Calculated properties

SevenNet-l3i5 (machine-learned potential) predicts that orthorhombic TiNbRh2Pt2Zn2 [C222, orthorhombic] has a ΔEf of -0.66 eV atom⁻¹.
LDA gives hexagonal In3V2NiSe6 [P-62m, hexagonal] (remark: doubtful) a ΔEf of -0.38 eV atom⁻¹.
r2SCAN gives orthorhombic InGa4N5 [Imm2, orthorhombic] a ΔEf of -0.51 eV atom⁻¹.
SevenNet-l3i5 (machine-learned potential) gives monoclinic Cs5HBr2F2 [C2/m, monoclinic] a ΔEf of -1.82 eV atom⁻¹.